formula; symmetry; system; method; computed ε(lowest unoccupied) − ε(highest occupied) [eV]
In5AlAs3Sb3; #6; neutral interstitial H atom, supercell of 24 atoms; rMS-RPBEl; 0.000